Simulation summary

Q: What does PBEsol ΔSCF on r2SCAN+rVV10 geometries give for a Cl atom (in Cl5Si2; bonded to Si; one of 5 alike) of the adsorbed product of the step O-H* + Si2Cl6 → O-Si(SiCl3)Cl2* + HCl (SiCl3 = trichlorosilyl) on amorphous Al2O3 with 7.2 OH per nm² (coverage 0.90 per nm²) (remark: its lab check passed, but had no case like this; one small patch, and a learned potential made the glass; the surface is metastable, as it has a lower form; the product may have lower forms)?
A: The Cl 2p3/2 core-level binding energy (CLBE, from the surface's pre-adsorption vacuum level, aligned to one measured peak) is 205.18 eV.

Q: What does r2SCAN ΔSCF on r2SCAN+rVV10 geometries give for a Cl atom (in Cl2Zr; bonded to Zr, and to Si of the surface) of reacted ZrCl4 (split into Cl2Zr (on N and Si) and 2 × Cl (on Si)) on clean β-Si3N4(10-10) slab (coverage 0.76 per nm²) (remark: its lab check passed, but had no case like this; other products may be lower)?
A: The Cl 2p3/2 core-level binding energy (CLBE, from the surface's pre-adsorption vacuum level, aligned to one measured peak) is 206.54 eV.

Q: What does r2SCAN ΔSCF on r2SCAN+rVV10 geometries give for a Cl atom (bonded to Al, and to Ni of the surface) of intact adsorbed AlMeCl2 on clean NiSi(010) (Pnma setting, b the shortest axis) (coverage 0.89 per nm²) (remark: its lab check passed, but had no case like this; the thin slab distorts; the surface is metastable, as it has a lower form; at best metastable, as a reacted form is lower)?
A: The Cl 2p3/2 core-level binding energy relative to E_F (calibrated against one experimental peak) is 198.95 eV.

Q: What does r2SCAN ΔSCF on r2SCAN+rVV10 geometries give for a Cl atom (in Cl5W; bonded to W, and to Zr of the surface; one of 2 alike) of reacted WCl6 (split into Cl5W (on O and Zr) and Cl (on Zr)) on bare m-ZrO2(-111) surface (coverage 0.75 per nm²) (remark: its lab check passed, but had no case like this; other products may be lower; less sure, as electrons probably drifted into a level that the hole pulls down)?
A: The Cl 2p3/2 core-level binding energy (CLBE, from the surface's pre-adsorption vacuum level, aligned to one measured peak) is 204.42 eV.